DFT results

Ba₂LuHfHO₅ (Pma2) / a fit to the RPA's screening (on r²SCAN's bands) / inverse screening length μ: 1.39 Å⁻¹
Bi₃CuO₆ (P2/m) / r²SCAN+U / bulk modulus B_0: 93 GPa
Cd₈Be₃O₁₁ (Cc) / a fit to the RPA's screening (on r²SCAN's bands) / inverse screening length μ: 1.34 Å⁻¹
ScTi₂Al₃ (Cmmm) / the RPA on a set of vacancies (on r²SCAN's orbitals, as a correction to PBEsol) / RPA-corrected mean E_vac for a set of vacancies: 1.58 eV